Compound, Case, Method, Remark, Result
"OH/H-terminated Si(100)-(2×1) (one of each per dimer, all OH on the same side of the dimer row)", "Cl atom (bonded to Al; one of 2 alike) of intact adsorbed AlMeCl2, coverage 0.85 × 10¹⁴ cm⁻²", r²SCAN on r²SCAN+rVV10 geometries, "the surface is metastable, as it has a lower form", "Q_Bader of Cl (ground state) -0.82 e; Bader charge on Cl in the core-hole state, including the charge of the hole -0.01 e; Bader electron gain ΔN of the adsorbate in response to core ionization (overestimates the transferred charge) 0.09; CLS_max − CLS_min for Cl 2p3/2 over like atoms (initial state) 0.22 eV"
amorphous HfO2 with 6.7 OH per nm², "Cl atom (bonded to Ga; accepting an H bond from O; one of 2 alike) of intact adsorbed GaCl3, coverage 0.84 per nm²", r²SCAN on r²SCAN+rVV10 geometries, "one small patch, and a learned potential made the glass; a bond of the surface opens", "Q_Bader of Cl (ground state) -0.60 e; Bader charge on Cl in the core-hole state, including the charge of the hole 0.10 e; Bader electron gain ΔN of the adsorbate in response to core ionization (overestimates the transferred charge) 0.16"